Calculations on La2MgTiO6 (P21/c) with PBE (remark: of the electrons alone, at long wavelengths) yield a refractive index of 2.28 and a birefringence of 0.0352.